DFT results

1. monoclinic In₃PAs₂ (Pm): hybrid DFT (HSE06) heat of formation -0.35 eV/atom
2. AgMnO4 (P21/c): hybrid DFT (HSE06) calculated band gap 2.08 eV
3. monoclinic SnMnSe₄ (P2/m): PBEsol+SOC electronic density of states near the Fermi level (within about 0.2 eV) 0.255 states/eV per atom, largest atomic spin magnetic moment 2.996 Bohr magnetons, maximum absolute m_orb over all atomic sites 0.038 Bohr magnetons
4. rhombohedral Pd₃Pt₃Rh (R-3): DFT (PBEsol) compression modulus 252 GPa
5. cubic PoSe₃(001) surface (Im-3m), 8.8 Å slab: hybrid DFT (HSE06) electronic density of states near the Fermi level (within about 0.2 eV) 0.528 states/eV per atom
6. ThNAt (P4/nmm), neutral H interstitial, 24-atom cell: rVV10 total magnetic moment per cell 1 Bohr magnetons
7. Heusler SnPd₂Mn, Ge dopant on a Sn site, sublattice concentration 1/8: DFT (r2SCAN) unit-cell edge length a 6.365 Å, doped-site bond distance d_avg, averaged over the 8 nearest neighbours 2.655 Å, change in cell volume per atom -1.180 %
8. orthorhombic GaAu₂BaSi (Cmme), Ni dopant on an Au site (4-fold site), sublattice concentration 1/12: r²SCAN+rVV10 electronic density of states near the Fermi level (within about 0.4 eV) 0.483 states/eV per atom
9. hexagonal RuZr₆TeSe (P-6): rSCAN (remark: doubtful: it includes the strain energy of another functional's geometry) heat of formation -0.75 eV/atom
10. orthorhombic K₂CsBr₃(010) surface (Immm), 13.7 Å slab: PBEsol+D3(BJ) EA 1.61 eV
11. trigonal Ta₂Hf₃S₃Se₇ (P3m1): vdW-DF2 electronic density of states near the Fermi level (within about 0.4 eV) 0.338 states/eV per atom
12. Mg3Y2Lu2Co2 (P2/m): PET-OMat-S (machine-learned potential) heat of formation -0.17 eV/atom
13. orthorhombic Ag₂Te₃ (Immm): hybrid DFT (HSE06) (remark: doubtful: it includes the strain energy of another functional's geometry) heat of formation 0.00 eV/atom
14. orthorhombic Cu₃Au₂Pd₃ (Pmmm), Pt dopant on a Pd site (site 2 of 3), sublattice concentration 1/12: DFT (r2SCAN) energy of substitution 0.07 eV
15. Zr3Ni4Si2 (P-62m), (10-10) surface, 10.9 Å film: PET-OMat-S (machine-learned potential) γ_surf 1.99 J/m^2
16. tetragonal NiRb₂H₄ (I4/mmm): GAM stiffness matrix element C33 28.97 GPa, stiffness matrix element C44 5.78 GPa, isotropic Poisson ratio (VRH) 0.292, longitudinal wave velocity of the polycrystalline aggregate 2.987 km/s, transverse sound velocity v_t of the polycrystalline aggregate 1.618 km/s, elastic Debye temperature θ_D 194.8 K
17. rhombohedral TaZr₃S₈ (R-3m): HSE12 electronic density of states near the Fermi level (within about 0.4 eV) 0.248 states/eV per atom
18. tetragonal Al₄Ir₅Ta (P4/mmm): DFT (r2SCAN) electronic density of states near the Fermi level (within about 0.4 eV) 0.193 states/eV per atom
19. monoclinic Sn₅Pd₂Mg₄ (P2/m), neutral Sn vacancy (site 2 of 3), supercell of 33 atoms: AM05 electronic density of states near the Fermi level (within about 0.4 eV) 0.370 states/eV per atom
20. ZrSnSe4 (P21/m), sheet, 1 layer: TASK ionization potential 6.29 eV
21. Sr2AuGe3 (Fmmm): hybrid DFT (HSE06) electronic density of states near the Fermi level (within about 0.4 eV) 0.164 states/eV per atom
22. monoclinic Zn₂Cd₃MgS₆ (Cm): PET-OMat-S (machine-learned potential) heat of formation -0.82 eV/atom
23. monoclinic Ni₄Co₂La₃ (C2/m), Y dopant on a La site (site 2 of 2), sublattice concentration 1/9: r²SCAN+rVV10+SOC electronic density of states near the Fermi level (within about 0.4 eV) 0.807 states/eV per atom
24. orthorhombic AlNiRhY₂ (Imm2): PET-OMat-S (machine-learned potential) Voigt–Reuss–Hill shear modulus 32.75 GPa, aggregate Young's modulus Y (VRH) 88.23 GPa, isotropic Poisson ratio (VRH) 0.347, longitudinal wave velocity of the polycrystalline aggregate 4.747 km/s, transverse sound velocity v_t of the polycrystalline aggregate 2.296 km/s, elastic Debye temperature θ_D 285.0 K